Calculated properties

1. TmOsB2 [Pnma]: DFT-r2SCAN average interband contribution to Im(ε) in the 800–2500 nm range 24
2. MgAu2 [Cmcm]: DFT-r2SCAN average interband contribution to Im(ε) in the 800–2500 nm range 39
3. Y-Sc-Ga compound Y$_{2}$ScGa [P4/mmm]: DFT-r2SCAN average interband contribution to Im(ε) in the 800–2500 nm range 30
4. lutetium gold telluride (Lu$_{5}$Au$_{2}$Te$_{2}$) [Cmce]: r²SCAN+rVV10 average interband contribution to Im(ε) in the 800–2500 nm range 22
5. La-Ni-Cu-Al compound LaNiCuAl$_{5}$ [Imm2]: DFT-r2SCAN average interband contribution to Im(ε) in the 800–2500 nm range 24
6. Nb-Ru-In compound Nb$_{5}$Ru$_{6}$In [P2/m]: DFT-r2SCAN average interband contribution to Im(ε) in the 800–2500 nm range 46
7. Zr-Pd-Ag compound Zr$_{3}$Pd$_{12}$Ag [P4/mmm]: DFT-r2SCAN average interband contribution to Im(ε) in the 800–2500 nm range 18
8. Rh-Zn-Ga compound Rh$_{2}$Zn$_{3}$Ga$_{2}$ [C2/m]: DFT-r2SCAN average interband contribution to Im(ε) in the 800–2500 nm range 28
9. PdAg4Au5 [P4/mmm]: DFT-r2SCAN average interband contribution to Im(ε) in the 800–2500 nm range 18
10. ScZrRuZn [P4mm]: DFT-r2SCAN average interband contribution to Im(ε) in the 800–2500 nm range 20
11. Ca$_{3}$Ge$_{3}$Si [C2/m]: DFT-r2SCAN average interband contribution to Im(ε) in the 800–2500 nm range 23
12. germanium monosulfide [Amm2]: r²SCAN+rVV10 average interband contribution to Im(ε) in the 800–2500 nm range 1.5
13. Nb-Rh-Zn compound Nb$_{3}$Rh$_{4}$Zn [Pmma]: DFT-r2SCAN average interband contribution to Im(ε) in the 800–2500 nm range 66
14. scandium hafnium zirconium arsenide (ScHfZr$_{2}$As$_{4}$) [P2/m]: DFT-r2SCAN average interband contribution to Im(ε) in the 800–2500 nm range 13
15. ScNiRhAu [Pmmm]: DFT-r2SCAN average interband contribution to Im(ε) in the 800–2500 nm range 23
16. Ca-In-Ga compound CaInGa [P$\bar{6}$m2]: DFT-r2SCAN average interband contribution to Im(ε) in the 800–2500 nm range 12